First-principles data

At the rev-vdW-DF2 level, HCl* dissociation into Cl* and H* on CO-covered Rh(111) (CO coverage 7.9 nm⁻²) (lateral cell area: 1.01 nm²) (remark: this method missed its lab check on clean surfaces' barriers; the clean surface's value is doubtful) shows a transition-state destabilization relative to the clean surface, both energies referenced to the gas (positive = less stable) of 0.24 eV.
At the rev-vdW-DF2 level, *NH3 → *NH2 + *H on Ru(10-15) predosed with oxygen to 8.9 atoms nm⁻² (lateral cell area: 1.35 nm²) (remark: this method missed its lab check on clean surfaces' barriers; the barrier may be too high, as the path starts above the reactants' lowest state; the layer rearranges into a higher form than its reference, and a lower one may exist; the search may have missed a lower arrangement of the layer) shows a transition-state destabilization relative to the clean surface, both energies referenced to the gas (positive = less stable) of 0.63 eV.
According to rev-vdW-DF2, the reaction Cu(acac)2* → Cu(acac)* + acac* on Al-terminated θ-CuAl2(001) precovered with 2.7 C2H5 per nm² (1.83 nm² cell, acac: acetylacetonate) (remark: this method missed its lab check on clean surfaces' barriers; the saddle has no imaginary mode on a rigid slab; the surface itself rearranges; the clean surface's value is doubtful; it binds differently on the clean surface) has a transition-state destabilization relative to the clean surface, both energies referenced to the gas (positive = less stable) of 0.07 eV.
According to rev-vdW-DF2, the reaction Mo(PhEt)2* → Mo(cyclo[C(CHCH3)CHCHCHCHCH])(PhEt)* + H* on Mo(110) precovered with 4.6 CN per nm² (1.75 nm² cell, PhEt: ethylbenzene) (remark: this method missed its lab check on clean surfaces' barriers; it binds differently on the clean surface; the clean surface's cell may differ in width) has a transition-state destabilization relative to the clean surface, both energies referenced to the gas (positive = less stable) of 0.55 eV.